Calculated properties

ZnCdTe2 (Pmc21) by PBEsol (remark: doubtful: two programs disagree under PBEsol) => mean electronic relative permittivity 9.342, long-wavelength refractive index (mean over directions) 3.056